* Fe$_3$Co$_5$Pd$_2$ (P3m1): SevenNet-0 (machine-learned potential) shear modulus (Hill average) 20.16 GPa, Young's modulus (Hill average) 57.62 GPa, elastic constant C11 194.4 GPa, elastic constant C12 114.6 GPa, elastic constant C13 75.92 GPa, elastic constant C33 303.1 GPa
* (001) BeTlBr$_3$ surface (C2/m), 16.3 Å thin film: DFT-LDA (remark: doubtful: it includes the strain energy of another functional's geometry) surface energy 0.10 J/m2
* (010) Ti$_6$MoCo$_5$ surface (Cmmm), 12.5 Å thin film: r²SCAN density of states within about 0.2 eV of the Fermi level 0.698 states/eV per atom
* Si (Ia-3), V substituting for Si, 1 in 64: MACE-MPA-0 (machine-learned potential) substitution energy 1.26 eV